We ran DD-RSH-CAM on Ni on Ba's site in rhombohedral BaTiO3 (R3m) and found that its emission width at 300 K (electron capture at charge +1) is 0.72 eV.